Calculated properties

- Mn<sub>2</sub>Rh<sub>3</sub>Sb (space group P-3m1), -1.5% (0001) biaxial strain: mBEEF electronic density of states near the Fermi level (within about 0.2 eV) 0.292 states/eV per atom, spin polarisation near the Fermi level 52.03 %, max. atomic spin moment m<sub>s</sub> 4.012 μ_B